First-principles data

Calculations on phosphorus at an interstitial site (Pᵢ) in Ni₂Si [Pnma, #62] (P kicks out one Si and occupies its site, P2 partial pressure of 1 bar, neglecting compound formation) with RPBE on rescaled r2SCAN geometries (remark: not checked against measurements; the lowest interstitial has a host atom off its site, which may take a high barrier to reach; in the undisturbed crystal it would dissolve less, bind to vacancies more strongly and perhaps move faster) yield a log₁₀ ceq (dissolved P atoms per host atom, T = 100 °C) of -38.7, a log₁₀ ceq (dissolved P atoms per host atom, T = 400 °C) of -23.8 and a log₁₀ ceq (dissolved P atoms per host atom, T = 800 °C) of -16.9.